With PET-OMAD-S (machine-learned potential), we obtain for SrWSe4 (I41/a) an incompressibility of 32 GPa.
With PBEsol, we obtain for AgCu3I4 (P-43m, No. 215) an incompressibility of 45 GPa.
With LDA, we obtain for γ-AlTi (8 GPa) a DOS within ~0.2 eV of EF of 0.873 states/eV per atom and an average Fermi velocity of 3.797 10⁵ m/s.
Calculations on ScAlN2 (P4/nmm) with r2SCAN yield a lattice parameter along the a axis of 3.081 angstrom, a cell length c of 8.440 angstrom, a mass density of 4.143 g/cc, a mean NN distance of 2.007 angstrom, a shortest bond length from Sc to its first coordination sphere of 2.130 angstrom and a longest Sc bond length in the first coordination shell of 2.335 angstrom.
With LDA (VWN), we obtain for WZrSi (P3m1, No. 156) a DOS within ~0.2 eV of EF of 0.548 states/eV per atom and an average Fermi velocity of 4.099 10⁵ m/s.
Calculations on Ga2RuLi (Fm-3m, No. 225) with PBEsol yield an incompressibility of 132 GPa.
With r2SCAN, we obtain for Ni2YB2C (I4/mmm, No. 139) ((001)-plane biaxial strain: -1%) an out-of-plane (c-axis) ρλ product of 9.838 10⁻¹⁶ Ω m², a ΔE vs. the undeformed cell of 2.032 meV/atom and a mean in-plane normal stress in the tension-positive convention of -3.242 GPa.
Calculations on ordered HgTe0.5Se0.5 (P-4m2, No. 115) with revTPSS (remark: doubtful: it includes the strain energy of another functional's geometry) yield a formation energy referenced to the F-43m phases of HgTe and HgSe of 9.384 meV/atom.